PtTe2 (platinum ditelluride) (space group P-3m1) | r2SCAN+rVV10 | net moment 0.00 μB/atom
NaMn2AuP2 (space group I4mm) | a calculation of effective masses (r2SCAN on HSE06's structure, without spin-orbit coupling) | hole mass in the lightest direction 0.34 mₑ | hole mass in the heaviest direction 1.11 mₑ | density-of-states mass of the holes 0.67 mₑ | holes' distance to the next band at their edge 0.20 eV | holes' least distance to the next band, among the states near their edge 0.13 eV
CdI2-type titanium ditelluride | r2SCAN+rVV10 | share of sunlight that a flat surface absorbs 55 % | plasmonic quality −ε1/ε2 at 633 nm 0.00 | reflectance at 633 nm 33 %
TaOI2 (space group C2/m) | r2SCAN with independent particles and HSE06's gap | spread of the onset of absorption between polarisations 0.23 eV
Li6Zr4S11 (space group P-1) | r²SCAN | energy above competing phases 38 meV/atom
TcSiP (space group Cmc21) | r²SCAN | energy of formation -0.45 eV/atom
SrNb2O6 (strontium metaniobate) (space group R3) | r2SCAN, an upper bound | depth of the polar well 6.2 meV per atom | barrier to reversing the polarisation 6.2 meV per atom
Hf2BCl2 (space group P63/mmc) | r2SCAN+rVV10 | highest plasma frequency of any direction 3.57 eV | difference between the highest and the lowest plasma frequency 3.04 eV
ordered Cs0.5Rb0.5Br3 (space group P21/m) | r2SCAN with independent particles and HSE06's gap, at 589 nm | birefringence at 589 nm, if that lies below the direct gap 0.811 | refractive index at 589 nm, if that lies below the direct gap 2.14
ThZrB4 (space group P6/mmm) | r²SCAN | resistivity at 300 K of a square wire 8 nm wide in r2SCAN 41.2 μΩ cm
KBaP (space group P63/mmc) | r2SCAN+rVV10 | energy of formation -0.91 eV/atom
NaLu2AuO4 (space group P-3m1) | r²SCAN | net moment 0.00 μB/atom